First-principles data

Q: What does r2SCAN+rVV10 give for CrPS₄ in #2 (at 300 K)?
A: The median v_g (heat carriers, lowest-κ direction) is 1.1 km s⁻¹ and the median heat-carrier lifetime in the least thermally conductive direction is 16 ps.

Task: estimate the r2SCAN+rVV10 result for MnTe₂S₆ in #12 (at 300 K).
Answer: median v_g (heat carriers, lowest-κ direction) 1.2 km s⁻¹ and median heat-carrier lifetime in the least thermally conductive direction 32 ps

Q: What does DFT (r2SCAN) give for the calcium hafnium sulfide Ca₂HfS₄ in #65 (at 300 K)?
A: The median group velocity of heat-carrying phonons along the direction of highest thermal conductivity is 2.3 km s⁻¹ and the median phonon scattering time for heat-carrying modes in the direction of best heat conduction is 9.2 ps.

Task: estimate the r2SCAN+rVV10 result for Zr₂Se₃S in #31 (at 300 K).
Answer: median v_g (heat carriers, lowest-κ direction) 1.4 km s⁻¹ and median heat-carrier lifetime in the least thermally conductive direction 53 ps